Simulation summary

crystal, space group, system, functional, remark, result
monoclinic HfO2, -, "defect pair of copper at an interstitial site and hafnium-site tin, charge +3, atom: O with 1 Cu at 1.83 Å, 2 Hf at 2.18 to 2.20 Å and 1 Sn at 2.29 Å, 1.8 Å from the defect", DFT (r2SCAN), -, O Bader charge q (ground state) -1.16 e; change in O Bader charge relative to the perfect crystal 0.14 e
ZrSiO4, I41/amd, "defect pair of hydrogen at an interstitial site and a zirconium vacancy, defect charge of -1", DFT (r2SCAN), -, Bader effective charge of an individual O atom at a distance of 1.5 Å from the defect center -1.50 e; q_Bader(O) averaged over 2 atoms 2.1 Å from the defect center -1.46 e; Bader charge of one O atom 2.4 Å from the defect center (lower value of the 2 types at that distance) -1.45 e; Bader charge of one O atom 2.4 Å from the defect center (higher value of the 2 types at that distance) -0.79 e; Bader effective charge of an individual O atom at a distance of 2.6 Å from the defect center -1.46 e; Bader effective charge of an individual Si atom at a distance of 2.8 Å from the defect center 3.19 e
clean NiSi(010) surface (indexed in Pnma with b as the shortest axis), -, "O atom (bonded to C and Ti, and to Si of the surface; one of 3 alike) of intact adsorbed Ti(OMe)4, coverage 0.89 × 10¹⁴ cm⁻²", r²SCAN on r²SCAN+rVV10 geometries, "the thin slab distorts; the surface is metastable, as it has a lower form; partly dissociated, with a bond stretched by over 18%", "ground-state QTAIM charge of O -1.40 e; Bader charge on O in the core-hole state, including the charge of the hole -0.86 e; adsorbate's uptake of Bader electrons in response to core ionisation (overstates the charge transfer) 0.52; spread of the O 1s initial-state shifts across like atoms (highest minus lowest) 0.33 eV"
monoclinic HfO2(010) between Pt(111) electrodes, -, O atom (bonded to 4 Hf at 2.09 to 2.69 Å; 2.5 Å from the defect's centre; 4.3 Å into the monoclinic HfO2(010) from the electrode's outer plane) at interstitial F (1.9 Å into the monoclinic HfO2(010) from the electrode's outer plane) in a stack, DFT (r2SCAN), one small model of the interface, ground-state QTAIM charge of O -1.36 e; number of electrons gained by the core-ionized atom in bands within ~1 eV of EF 0.00
ordered Hf0.5Zr0.5O2, Pc, "defect pair of hafnium-site gallium and oxygen-site carbon, +3 charge state, polar o-phase, Hf and Zr ordered on alternate (001) planes, O site with O–Zr = 2.04–2.16 Å (×2) and O–Hf = 2.13 Å (×1)", DFT (r2SCAN), -, Bader effective charge of an individual O atom at a distance of 1.8 Å from the defect center -1.28 e; Bader effective charge of an individual O atom at a distance of 2.0 Å from the defect center -1.28 e; Bader effective charge of an individual O atom at a distance of 2.3 Å from the defect center -1.33 e; Bader effective charge of an individual O atom at a distance of 2.4 Å from the defect center -1.30 e; Bader charge of one O atom 2.5 Å from the defect center (lower value of the 2 types at that distance) -1.38 e; Bader charge of one O atom 2.5 Å from the defect center (higher value of the 2 types at that distance) -1.26 e
α-cristobalite SiO2 (101) with silanol number αOH = 4.9 nm⁻² (single silanols), -, "surface O atom (bonded to Si, and to Sb of the adsorbate; 0.3 Å below the adsorbate-free surface's top heavy atom) beside the adsorbed product of the step O-Sb(OEt)2* + H → O-Sb(OEt)* + EtOH (earlier: Sb(OEt)3 binds at O-H and loses OEt as EtOH), coverage 0.61 × 10¹⁴ cm⁻²", r²SCAN on r²SCAN+rVV10 geometries, the product may have lower forms, ground-state QTAIM charge of O -1.47 e
hexagonal La2O3, P-3m1, "defect pair of an oxygen interstitial and lanthanum-site aluminum, defect charge of -2", DFT (r2SCAN), -, Bader effective charge of an individual O atom at a distance of 0.8 Å from the defect center -1.52 e; Bader effective charge of an individual La atom at a distance of 1.9 Å from the defect center 2.07 e; Bader effective charge of an individual O atom at a distance of 2.2 Å from the defect center -1.34 e; q_Bader(La) averaged over 2 atoms 2.4 Å from the defect center 2.10 e; Bader effective charge of an individual O atom at a distance of 2.6 Å from the defect center -1.50 e; q_Bader(O) averaged over 2 atoms 2.8 Å from the defect center -1.35 e
"(OH + H)/Ge(100)-(2×1) (one pair per dimer, all OH on one side of the row)", -, "surface O atom (bonded to Ge, and to Si of the adsorbate; 0.1 Å above the adsorbate-free surface's top heavy atom) beside the adsorbed product of the step O-H* + SiH2Cl2 → O-SiH2Cl* + HCl, coverage 0.78 × 10¹⁴ cm⁻²", r²SCAN on r²SCAN+rVV10 geometries, the product may have lower forms, "ground-state QTAIM charge of O -1.45 e; Bader charge on O in the core-hole state, including the charge of the hole -0.86 e"
orthorhombic Hf0.5Zr0.5O2 between W(001) electrodes with 6.0 more O per nm², -, "O atom (bonded to 2 W at 2.02 to 2.12 Å, 1 Zr at 2.17 Å and 1 La at 2.49 Å; bonded to the added La; 1.4 Å outside the electrode's outer plane that the polarization points towards) at La on Zr's site (2.7 Å into the orthorhombic Hf0.5Zr0.5O2 from the electrode's outer plane that the polarization points towards) in a stack", DFT (r2SCAN), "one small model of the interface; the stack has a lower, rebuilt form; includes a wider rearrangement of the stack", ground-state QTAIM charge of O -1.27 e
hafnon (HfSiO4), -, "defect pair of hydrogen at an interstitial site and hafnium-site lanthanum, defect charge of 0", DFT (r2SCAN), -, Bader effective charge of an individual O atom at a distance of 1.3 Å from the defect center -1.49 e; Bader effective charge of an individual O atom at a distance of 1.9 Å from the defect center -1.50 e; Bader effective charge of an individual Si atom at a distance of 2.2 Å from the defect center 3.19 e; q_Bader(O) averaged over 2 atoms 2.3 Å from the defect center -1.50 e; Bader effective charge of an individual Si atom at a distance of 2.9 Å from the defect center 3.18 e; Bader effective charge of an individual O atom at a distance of 2.9 Å from the defect center -1.50 e
"clean, distorted cubic TaN(100) surface", -, "O atom (bonded to C and Si, and to Ta of the surface; O-C 1.43 Å, O-Si 1.84 Å, O-surface Ta 2.21 Å; one of 2 alike) of intact adsorbed Si(OEt)4, coverage 0.65 × 10¹⁴ cm⁻²", r²SCAN on r²SCAN+rVV10 geometries, "the thin slab distorts; the surface is metastable, as it has a lower form; the hole is probably overscreened in this small cell", "Bader charge on O in the core-hole state, including the charge of the hole -0.81 e; adsorbate's uptake of Bader electrons in response to core ionisation (overstates the charge transfer) 0.42"
a-InGaZnO4 functionalized with OH at 6.9 groups/nm², -, "O atom (in C7H12NOZr; bonded to H and Zr) of the adsorbed product of the step O-Zr(C5H5)(NMe2)2* + H2O → O-Zr(C5H5)(NMe2)(OH)* + HNMe2 (earlier: ZrCp(NMe2)3 binds at O-H and loses NMe2 as HNMe2), coverage 0.86 × 10¹⁴ cm⁻²", r²SCAN on r²SCAN+rVV10 geometries, "one small patch, and a learned potential made the glass; the surface is metastable, as it has a lower form; the product may have lower forms", "ground-state QTAIM charge of O -1.28 e; Bader charge on O in the core-hole state, including the charge of the hole -0.79 e; adsorbate's uptake of Bader electrons in response to core ionisation (overstates the charge transfer) 0.19"